Calculated properties

Compound; Symmetry; Case; Method; Result
OsGa2; Fddd; -; PBEsol; θ_D from the mean sound velocity 390.1 K
Be7HgS5Se3; No. 156; -; r²SCAN; volume 16.7 Å³ per atom
CuZrF6; P-3; -; rev-vdW-DF2; volume 14.3 Å³ per atom
MoP2; Cmc21; -0.75% uniaxial strain along [100]; r2SCAN+D3(BJ); "electronic DOS in a window of about ±0.2 eV centered on the Fermi energy 0.150 states/eV per atom; strain energy per atom 0.697 meV per atom; tension-positive uniaxial stress -2.149 GPa"
WPbO4; P213; on the lattice of WSnO4; r²SCAN; conduction-band effective mass 3.03 m_e
MoVSiC3; No. 156; -; SCAN; net magnetization 0.08 μ_B/atom
CI3F3Si; No. 12; at 4.5 GPa; HSE06+D3; computed E_g 3.51 eV
NbSI2; No. 5; at the lattice parameters of NbSBr2; HSE06+D3; computed E_g 1.42 eV